DFT results

compound  system  theory  remark  elastic constant C11 [GPa]  elastic constant C12 [GPa]  elastic constant C13 [GPa]  elastic constant C33 [GPa]  elastic constant C44 [GPa]
wurtzite Al₀.₈₃Sc₀.₁₇N doped with 8.33% In on the cation sites  fully relaxed, single Al₃₆Sc₈In₄N₄₈ SQS, single domain  r²SCAN+rVV10  not checked against measurements  333  144  122  284  101